DFT results

1. diamond cubic Si in Fd-3m, No. 227, complex of substitutional Pt and substitutional Al, charge 0, spin 1/2, about C1 symmetry, nucleus: Si with 4 Si at 2.35 to 2.36 Å, 3.77 Å from the atom with the most spin: HSE06 (remark: the isotropic part lacks core polarization) principal ²⁹Si hyperfine value (smallest in size) -15.0 MHz, principal ²⁹Si hyperfine value (middle in size) -15.6 MHz, principal ²⁹Si hyperfine value (largest in size) -28.0 MHz